r2SCAN run on Gd₂TeO₆ (space group P2₁2₁2₁, no. 19) finished: electron effective mass = 0.67 m_e
r2SCAN run on CsLiPbF₆ (space group P312, no. 149) finished: electron effective mass = 1.30 m_e
r²SCAN+rVV10 run on BaMg₂MnTe₄ (space group Cmcm, no. 63) finished: electron effective mass = 0.94 m_e
r2SCAN run on inverse perovskite LiBaH₃ finished: electron effective mass = 0.43 m_e
r2SCAN run on LiCaGdS3 (space group C2/m) finished: electron effective mass = 0.45 m_e
r²SCAN+rVV10 run on C12H10Cl2N2 (space group P21/c) finished: electron effective mass = 4.30 m_e
r2SCAN run on KPrO₂ (space group R3̄m, no. 166) finished: electron effective mass = 0.71 m_e
r²SCAN+U run on Li₄Mn₃Cr(PO₄)₄ (space group Pm, no. 6) finished: electron effective mass = 4.70 m_e
r²SCAN+U run on Cs₂K₄Fe₂O₅ (space group C2/m, no. 12) finished: electron effective mass = 0.56 m_e
r²SCAN+U run on BaMnP2O7 (space group P21/c) finished: electron effective mass = 0.63 m_e
r2SCAN run on Rb₃La₂InO₆ (space group C2/m, no. 12) finished: electron effective mass = 0.46 m_e
r2SCAN run on GdNbO₄ (space group P2/c, no. 13) finished: electron effective mass = 2.40 m_e